Calculated properties

## HfZr2Se6 (space group I4/mmm)
PBEsol results
remark: doubtful
mean density of states in a window of roughly ±0.2 eV centred on E_F: 0.379 states/eV per atom

## PbZn4Se5 (space group I4/mmm), pressurized to 4.5 GPa
vdW-DF2 results
remark: doubtful
mean density of states in a window of roughly ±0.2 eV centred on E_F: 0.167 states/eV per atom

## AgCuSn (space group I4/mmm), +2.4% uniaxial strain along [110], other dimensions held
PBE results
mean density of states in a window of roughly ±0.2 eV centred on E_F: 0.329 states/eV per atom
ΔE vs. the undeformed cell: 2.792 meV atom⁻¹
uniaxial stress σ (positive in tension): 1.974 GPa

## CoPd2NiGe4 (space group Pm)
r2SCAN+rVV10 results
mean density of states in a window of roughly ±0.2 eV centred on E_F: 0.300 states/eV per atom

## VZn3 (space group Pm-3m)
LDA results
mean density of states in a window of roughly ±0.2 eV centred on E_F: 0.501 states/eV per atom
average Fermi velocity: 3.570 10⁵ m/s

## tantalum (Ta) (space group Im-3m), pressurized to 5 GPa
PBE results
mean density of states in a window of roughly ±0.2 eV centred on E_F: 1.312 states/eV per atom
average Fermi velocity: 6.078 10⁵ m/s
unscreened plasma energy averaged over polarisation directions: 8.998 eV
direction-averaged ρλ: 4.163 10⁻¹⁶ Ω m²
experiment: Ta (Im-3m) at ambient pressure: plasma energy 6.2 eV

## Fe3Ge (space group Fm-3m)
PW91 results
remark: doubtful
mean density of states in a window of roughly ±0.2 eV centred on E_F: 0.766 states/eV per atom

## Ge2ZrNbO6 (space group P4/mmm)
PBE results
mean density of states in a window of roughly ±0.2 eV centred on E_F: 0.369 states/eV per atom

## vanadium pentoxide (V2O5) (space group I4/mmm), at the lattice parameters of Ta2O5
revPBE results
mean density of states in a window of roughly ±0.2 eV centred on E_F: 0.355 states/eV per atom
largest atomic spin magnetic moment: 0.286 μB

## Ga3AlN2AsP (space group Cm)
LDA results
remark: doubtful
mean density of states in a window of roughly ±0.2 eV centred on E_F: 0.093 states/eV per atom

## Fe4CoNi3 (space group I4/mmm), under uniaxial strain of +3% in the [001] direction, other dimensions fixed
PBEsol results
mean density of states in a window of roughly ±0.2 eV centred on E_F: 0.877 states/eV per atom
spin polarisation of the electronic states near the Fermi level: -41.43 %
largest atomic spin magnetic moment: 2.534 μB
ΔE vs. the undeformed cell: 8.186 meV atom⁻¹
uniaxial stress σ (positive in tension): 8.121 GPa

## Ga2SbI (space group P-6m2)
rev-vdW-DF2 results
mean density of states in a window of roughly ±0.2 eV centred on E_F: 0.422 states/eV per atom

## Ni3In2Bi2 (space group C2/m), +4.5% biaxial strain in the (100) plane, other dimensions held
PBEsol results
mean density of states in a window of roughly ±0.2 eV centred on E_F: 0.565 states/eV per atom
ΔE vs. the undeformed cell: 41.78 meV atom⁻¹
direction-averaged in-plane stress σ_ip (positive for tension): 7.114 GPa

## ordered Zr0.25Ti0.75Si (space group Pmm2), pressurized to 15 GPa
PBE results
mean density of states in a window of roughly ±0.2 eV centred on E_F: 0.538 states/eV per atom

## hafnium nitride (HfN) (space group F-43m), -2.4% (001) biaxial strain
PBEsol results
mean density of states in a window of roughly ±0.2 eV centred on E_F: 0.315 states/eV per atom
average Fermi velocity: 7.522 10⁵ m/s
ΔE vs. the undeformed cell: 16.65 meV atom⁻¹
direction-averaged in-plane stress σ_ip (positive for tension): -7.677 GPa

## Ti2IrPtSi4 (space group Pm)
r2SCAN+rVV10 results
mean density of states in a window of roughly ±0.2 eV centred on E_F: 0.404 states/eV per atom